DFT results

a photodiode's simulation (drift-diffusion, with HSE06's gap and carriers and r2SCAN+rVV10's spectrum) gives PdTeCl2 (P-1) (remark: for evenly absorbed light, since the calculation absorbs none) a photodiode bandwidth of 1.99 GHz and a saturation current density of 1251.5 A/cm².
HSE06 predicts that the magnesium aluminum telluride Mg5Al2Te8 (I-4m2) has a computed band gap of 2.26 eV.
r2SCAN predicts that the (010) surface of Sr2VN3 (C2/c) has an ionization energy of 2.29 eV.
an optimally tuned hybrid (PBE-based, with a spin-orbit correction) predicts that the barium copper tin selenide BaCu2SnSe4 (Ama2) has a computed excess of the least direct gap over the band gap, by the optimally tuned hybrid of 0.00 eV.
r2SCAN gives the (103) surface of Ti2Pt (I4/mmm) a work function of 4.29 eV.
r2SCAN gives the Ba-Cd compound Ba3Cd5 (P63/mmc) a computed band gap of 0.00 eV.
r2SCANh gives Bi2CuFeO6 (R3) a net moment of 0.30 μB/atom.
Boltzmann equation in r2SCAN gives wolframite InTaO4 a share of the lattice thermal conductivity that is tunnelling between modes at 300 K by the Boltzmann equation in r2SCAN of 2.60 %, a ratio of the best direction's lattice thermal conductivity to the worst's at 300 K by the Boltzmann equation in r2SCAN of 1.68, a lattice thermal conductivity in its worst direction at 300 K by the Boltzmann equation in r2SCAN of 9.54 W/(m K), a mean width of the phonons, as a share of their frequency, at 300 K by the Boltzmann equation in r2SCAN of 1.42 %, a mean lattice thermal conductivity at 300 K by the Boltzmann equation in r2SCAN of 12.76 W/(m K) and a mean lattice thermal conductivity in r2SCAN at 300 K in grains of 20 nm of 4.82 W/(m K).
r2SCAN+D4 gives tetradymite-type Sb2Te2Se a shear modulus of 18 GPa and a Young's modulus of 45 GPa.
the Boltzmann equation for a metal (on r2SCAN's electron-phonon coupling, with PBEsol's spin-orbit correction) predicts that the platinum palladium silicide Pt2PdSi (C2/m) (spin-orbit: if heavy) has a phonon-limited resistivity at 300 K of 32.36 μΩ cm, a phonon-limited resistivity at 300 K along the best direction in r2SCAN, with any correction for spin-orbit coupling of 25.76 μΩ cm, a ratio of the highest to the lowest resistivity by direction in r2SCAN, with any correction for spin-orbit coupling of 1.54, a mean free path of electrons at 300 K in r2SCAN, with any correction for spin-orbit coupling of 15.3 nm, a Drude lifetime of the electrons at 300 K in r2SCAN, with any correction for spin-orbit coupling of 33.6 fs and a resistivity at 300 K of a square wire 8 nm wide in r2SCAN, with any correction for spin-orbit coupling of 89.2 μΩ cm.
r2SCAN gives the Mg-Ta-Ir compound Mg3TaIr4 (Im-3m) a volume of 14.9 Å³/atom.
HSE06 predicts that Ni1 O4 Se1 (Cmcm) (temperature: 300) (remark: without scattering by spins) has a lattice thermal conductivity in its best direction at 300 K by the Boltzmann equation in HSE06 of 9.49 W/(m K), a mean lattice thermal conductivity with one isotope of each element at 300 K by the Boltzmann equation in HSE06 of 8.14 W/(m K), a lattice thermal conductivity along a at 300 K by the Boltzmann equation in HSE06 of 9.49 W/(m K), a lattice thermal conductivity along b at 300 K by the Boltzmann equation in HSE06 of 8.03 W/(m K) and a lattice thermal conductivity along c at 300 K by the Boltzmann equation in HSE06 of 6.55 W/(m K).
r2SCAN's bands fitted to HSE06's (with spin-orbit coupling) predicts that Bi1 Cl1 O2 Sr1 (Cmcm) has a band gap of the bands used, in HSE06 with spin-orbit coupling of 4.27 eV.
Boltzmann equation in the hybrid HSE06 predicts that the yttrium gallium telluride Y2GaTe (Cmcm) (remark: without scattering by electrons; metallic, and in good metals electrons carry most of the heat; the lattice part leaves out scattering by electrons, so may be too high) has a ratio of the best direction's lattice thermal conductivity to the worst's at 300 K by the Boltzmann equation in HSE06 of 2.89, a lattice thermal conductivity in its worst direction at 300 K by the Boltzmann equation in HSE06 of 3.74 W/(m K) and a mean lattice thermal conductivity in HSE06 at 300 K of 8.41 W/(m K).
r2SCAN gives the scandium titanium nitride ScTiN (Pmc21) a largest atomic moment of 1.30 μB, a magnetisation of 0.00 T, a size of the spin polarisation at Fermi level of 0.00 % and a lead of parallel spins over the best other order of -10 meV per magnetic atom.
r2SCAN+DMFT at 600 K with no U on the anions, paramagnetic, from the conductivity under 0.5 eV predicts that Ti2GaN (P63/mmc) has a plasma energy of the conductivity under 0.5 eV by DMFT of 3.94 eV.